DFT results

When hexagonal AuLuGe [P63mc] (structure optimized with r2SCAN) is calculated with HSE, the average carrier speed at the Fermi level is 5.30 ×10⁵ m/s.